Within PBEsol, a Cu monomer at a close-packed step on Nb(110) is found to have a distance to the nearest Nb atom (at the step's foot) of 2.48 Å, a Bader charge (at the step's foot) of -0.53 e and a magnitude of its Hirshfeld spin moment (at the step's foot) of 0.00 μB.